crystal  case  theory  remark  binding energy of F referenced to interstitial F (4.7 Å into the amorphous Si₃N₄), Fermi energy at mid-gap of Al₀.₂₅Ga₀.₇₅N, positive = bound [eV]  binding energy of F relative to an interstitial F 4.7 Å into the amorphous Si₃N₄, EF at the conduction-band minimum of Al₀.₂₅Ga₀.₇₅N (positive = bound) [eV]
Si DB (N_3 back-bonds) with added F, Si₃N₄ on polar Al₀.₂₅Ga₀.₇₅N, near-interface  interface 2, Al₀.₂₅Ga₀.₇₅N (0001̄) (N face)/amorphous Si₃N₄, d = 1.0 Å into the Si₃N₄  r²SCAN  one site in one model; the site was built around H, so may be tight; a lower structure may be missing; not checked against measurements  2.41  2.05